First-principles data

hexagonal PrPtSb in No. 186; PBEsol, harmonic; antimony mean force constant ⟨F⟩ calculated with PBEsol: 158 N/m